Simulation summary

With ωB97M-V/SMD//B3LYP-D4, we obtain for the first transition state in the aqueous cleavage of the Si-F bond of Si(SiH3)3-F (a cluster model of silicon after a halogen's etch) by water (2 further explicit waters, in pure water, associative path; at this point: Si-O forms) a Si-F Wiberg bond order (bond to the leaving group) of 0.46, an intrinsic atomic orbital charge on the central Si of 0.71 e, an intrinsic atomic orbital charge on the leaving F of -0.64 e and a Si-O Wiberg bond order (forming bond) of 0.42.